Calculated properties

compound; case; theory; remark; core-level C 1s binding energy (from the vacuum level of the adsorbate-free surface, calibrated to one measured line) [eV]
amorphous SiO2 surface at a coverage of 4.1 Si-CH3 groups per nm²; "surface C atom (bonded to 3 H, and to N of the adsorbate; 2.4 Å above the adsorbate-free surface's top heavy atom) beside reacted NF3 (split into CH3F2N (with CH3 from the slab, with no bond to the surface) and F (on Si)), θ = 0.69 nm⁻²"; HSE06 ΔSCF on r²SCAN+rVV10 geometries; "its lab check passed, but had no case like this; one small patch, and a learned potential made the glass; other products may be lower"; 291.97